| compound | case | method | remark | result |
|---|---|---|---|---|
| dissociation of adsorbed AlH(CH₃O) into adsorbed AlH and CH₃O on the Al-terminated Al₃Ta(110) surface | - | harmonic transition-state theory on r²SCAN+rVV10//rev-vdW-DF2 | the same calculation in rev-vdW-DF2 missed its lab check on barriers; the saddle has no imaginary mode on a rigid slab | log10 of the forward rate constant in s⁻¹ (200 °C) 4.9; log10 of the forward rate constant in s⁻¹ (300 °C) 6.4; log10 of the forward rate constant in s⁻¹ (400 °C) 7.4; log10 of the backward rate constant in s⁻¹ (300 °C, per site at unit coverages) 13.1 |
| amorphous InGaZnO4 (cooled at 270 K/ps) | O atom (bonded to 1 In, 2 Ga and 1 Zn; 3.92 Å from the defect) at interstitial H (charge -1; as a hydroxyl; nearest metals Ga at 2.4 Å, In at 2.6 Å, In at 2.6 Å, Zn at 3.0 Å and Ga at 3.2 Å) | r2SCAN meta-GGA | not checked against measurements; a learned potential made the glass; it may ionize in a larger cell; metals trap two of the electrons, and in HSE06 such forms are almost never as stable as charge +1; includes a lasting rearrangement of the glass; without the cell's charged background, about 0.2 eV higher per unit of positive charge; with the core hole its sign may differ | initial-state O 1s binding-energy shift (relative to its element's mean in the defect-free film) 0.51 eV; initial-state O 1s binding-energy shift (relative to the same atom without the defect) 0.21 eV |